First-principles data

Crystal & Symmetry & Case & Method & Remark & Result \\
\hline
amorphous InGaZnO4 (cooled at 270 K/ps) & - & Zn atom (neighbours O at 1.87, 1.90, 1.96 and 2.12 Å; H at 1.79 Å; nearest metal In at 3.06 Å; 1.79 Å from the defect) at interstitial H (charge 0; as H on metal; nearest metals Zn at 1.8 Å, In at 2.1 Å, In at 2.7 Å, Ga at 3.2 Å and In at 3.5 Å) & LAK on r2SCAN geometries & a learned potential made the glass; the structure isn't a minimum in HSE06; the isotropic part lacks core polarization; this form is never the stable one in HSE06 & isotropic ⁶⁷Zn hyperfine coupling -59.0 MHz; principal ⁶⁷Zn hyperfine value (smallest in size) -42.8 MHz; principal ⁶⁷Zn hyperfine value (middle in size) -53.6 MHz; principal ⁶⁷Zn hyperfine value (largest in size) -80.6 MHz \\
gaseous SF & - & name: sulfur monofluoride & B2GP-PLYP-D3(BJ)//ωB97X-D3(BJ) & not checked against measurements & vertical ionization energy 10.20 eV; vertical electron affinity 1.97 eV; anion vertical detachment energy 2.32 eV \\
charge-compensated La/Gd co-doped polar orthorhombic HfO2 (Pca2_1) with La on 6.25% and Gd on 6.25% of cation sites and vacancies on 3.12% of O sites & - & 0 GPa, Hf28La2Gd2O62 quasirandom supercell, single configuration & r2SCAN+rVV10 & not checked against measurements & lattice constant a 5.243 Å; lattice constant b 5.092 Å; lattice constant c 5.135 Å \\
gas-phase reaction SiMe3(NCO) → SiMe3 + NCO & - & - & a collision-limit estimate on PBE0-D3(BJ) & not checked against measurements & log10 of an upper bound on the high-pressure rate constant in s⁻¹ (200 °C) -37.7; log10 of an upper bound on the high-pressure rate constant in s⁻¹ (300 °C) -27.9; log10 of an upper bound on the high-pressure rate constant in s⁻¹ (400 °C) -21.0 \\
porous OSG (SiCOH) network of composition Si27C18O45H54 with three Si atoms for every two methyl groups & - & one HCl molecule, one amorphous cell, at the diffusion path's bottleneck, nearest atom 3.03 Å from its center in the gas-free matrix, minimum penetrant–matrix distance H–H 2.36 Å & transition-state theory on r2SCAN+rVV10 & not checked against measurements; the glass is a bond-switching model; the gas only turns or shifts at the saddle; the top is approximate, as no saddle converged; uncertain by an order of magnitude or more; a real film may be far more permeable & log10 of the permeability in mol/(m s Pa) (that cell's, dilute gas, 200 °C) -11.3; log10 of the permeability in mol/(m s Pa) (that cell's, dilute gas, 400 °C) -11.7 \\
cubic Si & Fd-3m & under uniaxial tension along [110], all other stress components relaxed & DFT (r2SCAN) & - & volume change (at 1% tensile strain) 0.6 %; volume change (at 2.5% tensile strain) 1.5 %; volume change (at 5% tensile strain) 2.9 %; volume change (at 7.5% tensile strain) 4.2 %; volume change (at 10% tensile strain) 5.5 %; volume change (at 12.5% tensile strain) 6.5 % \\
CHNC adsorbed on Mo(111) & - & - & rev-vdW-DF2 & - & shortest bond from adsorbate C to surface Mo 2.15 Å; shortest bond from adsorbate N to surface Mo 2.15 Å; longest C-N bond length within the adsorbate 1.41 Å; C-H bond length within the adsorbate 1.10 Å \\
the gas-phase dissociative electron attachment e⁻ + AlH2(SiMe3) → AlH2 + SiMe3⁻ & - & - & ωB97M-V//ωB97X-D3(BJ) & not checked against measurements & thermochemical threshold energy at 0 K 2.06 eV \\
the gas-phase reaction SiH3(NEt2) + NH3 → SiH3(NH2) + HNEt2 & - & - & ωB97M-V//PBE0-D3(BJ) & not checked against measurements & reaction enthalpy at 298 K -3.2 kJ/mol; Gibbs energy of reaction at 298 K and 1 bar -8 kJ/mol; Gibbs energy of reaction at 500 K and 1 bar -13 kJ/mol; Gibbs energy of reaction at 700 K and 1 bar -18 kJ/mol \\
reaction As(CF3)2(g) → As(CF3)(g) + CF3(g) & - & - & r2SCAN-D4//ωB97X-D3(BJ) & not checked against measurements & bond dissociation energy at 0 K 2.37 eV \\
reaction cyclo[CH(SiI3)CHCHCHCH]* → cyclo[CH(SiI2)CHCHCHCH]* + I* on Si-terminated TiSi(210) (axes b < c < a) & - & - & r2SCAN+rVV10//rev-vdW-DF2 & the same calculation in rev-vdW-DF2 missed its lab check; the saddle is mainly another motion than the bond's breaking & activation barrier from the adsorbed reactant 0.04 eV; energy of the transition state relative to the gas-phase reactant -2.02 eV \\
an isolated pair of neutral Cl and Fe atoms & - & lowest electronic state found, classical scattering by the repulsive part of the potential, by centre-of-mass energy & scalar-relativistic MP2 & not checked against measurements; less sure, as one determinant describes the pair poorly & momentum-transfer cross section (at 100 eV) 2.93 Å²; momentum-transfer cross section (at 300 eV) 1.78 Å²; momentum-transfer cross section (at 1000 eV) 0.926 Å²; momentum-transfer cross section (at 3000 eV) 0.435 Å² \\